{"compound": "TiTa₃B₄", "space_group": "Pmm2, No. 25", "system": "uniaxial ε_[001] = +2.4%, ε_⊥ = 0", "method": "DFT (r2SCAN)", "density of states within about 0.2 eV of the Fermi energy [states/eV per atom]": 0.237, "strain energy per atom [meV atom⁻¹]": 9.875, "uniaxial stress σ (positive in tension) [GPa]": 11.50}
{"compound": "Nb₆FeSn₂", "space_group": "P6̄2m, No. 189", "method": "r²SCAN+rVV10", "density of states within about 0.2 eV of the Fermi energy [states/eV per atom]": 0.693}
{"compound": "Nb₃TaMo₄", "space_group": "P4/mmm, No. 123", "method": "rMS-RPBEl", "density of states within about 0.2 eV of the Fermi energy [states/eV per atom]": 0.628}
{"compound": "CaYB₂Se₆", "space_group": "R3̄, No. 148", "method": "hybrid DFT (HSE06)", "remark": "doubtful: the average over energy may be far from the value at the Fermi level itself, and can even change the other way", "density of states within about 0.2 eV of the Fermi energy [states/eV per atom]": 0.604}